DFT (PBE) gives a neutral Cd-on-Mg antisite in Mg2Cd2SeTe3 (Pmmm) (32-atom cell) an average DOS within approximately ±0.4 eV of the Fermi level of 0.185 states/eV per atom.
DFT (PBE) gives an As atom occupying a Te lattice site in PtTe2 (platinum ditelluride) (P-3m1, no. 164) (1-in-18 replacement) an average DOS within approximately ±0.4 eV of the Fermi level of 0.363 states/eV per atom.